First-principles data

* tungsten segregated at the Ru(0001)∥Si-terminated 3C-SiC(111) coincidence interface, minimum-energy site, areal solute density 1/0.76 nm⁻², commensurate 4:3 surface cells, θ = 30°, ε(SiC) = 1.4%, 1.4%: r2SCAN meta-GGA (remark: an idealized interface, with no sites tried inside the SiC) shortest W-C distance from the solute 2.58 Å, shortest W-Ru distance from the solute 2.67 Å, shortest W-Si distance from the solute 2.82 Å, Bader charge of the W solute 0.87 e, Hirshfeld magnetic moment of the W solute 0.00 μB, Voronoi volume of the W solute 14.4 Å³